LaNiAs2(100) (P4/nmm), 4.0 Å thin film by BLYP → electron work function 3.7 eV
GdRuSi (P4/nmm), (100) surface, 6.3 Å film by GGA-PBEsol → electron work function 3.7 eV
Zn2InSb2(11-20) (P-3m1), 6.5 Å thin film by HSEsol+SOC → electron work function 4.8 eV
NiSn(10-11) (P6/mmm), 5.2 Å thin film by GGA-PBEsol → electron work function 4.4 eV
ScCoC2, (100) film, about 12 Å thick by HISS → electron work function 3.7 eV
YRh2Zn2(100) (P4/mbm), 10.8 Å thin film by LDA → electron work function 4.2 eV
Al2Cu(010) (P2_1/m), 7.0 Å thin film by GGA-PBEsol → electron work function 4.2 eV
Y3ScAg2 (P4/mmm), (101) surface, 6.8 Å film by LDA → electron work function 2.8 eV
Nb5V(100) (C2/m), 4.8 Å thin film by r²SCAN → electron work function 3.6 eV
OsOF3 (Cmcm), atomically thin sheet, 2-layer stack by LDA → electron work function 7.9 eV
V3W(001) (Cmcm), 6.4 Å thin film by r²SCAN → electron work function 4.9 eV
HfTa3Si2(110) (Fmm2), 8.8 Å thin film by TASK → electron work function 3.5 eV
Y3Pd2Al(110) (P4/mmm), 9.8 Å thin film by r²SCAN → electron work function 3.3 eV
Ca6PdAu5 (Cmmm), (010) surface, 22.6 Å film by GGA-PBEsol → electron work function 2.9 eV
AuCrTe2(11-20) (R-3m), 5.9 Å thin film by HSE → electron work function 5.2 eV
Ta2W(110) (Cmcm), 9.4 Å thin film by r2SCAN+SOC → electron work function 3.7 eV
V2Ni3(001) (Cmcm), 4.1 Å thin film by r²SCAN (remark: doubtful) → electron work function 4.7 eV
Y5ZrSb6(010) (C2/m), 12.8 Å thin film by r²SCAN → electron work function 3.6 eV
TiIrCoAl (P4mm), (110) surface, 6.4 Å film by HSE → electron work function 4.9 eV
KInSe(100) (Cmcm), 12.1 Å thin film by optB88-vdW (remark: doubtful) → electron work function 3.1 eV
Co2AgAl4(11-20) (R-3m), 7.0 Å thin film by GGA-PBEsol → electron work function 4.3 eV
MgSc5Pt4(101) (P4/mmm), 9.8 Å thin film by GGA-PBEsol → electron work function 3.9 eV
Ta2TiPt2Se10 (Cm), atomically thin sheet, thickness 1 layer by rVV10 → electron work function 5.2 eV
Ti3In (I4/mmm), (100) surface, 4.0 Å film by vdW-DF3-opt2 → electron work function 4.0 eV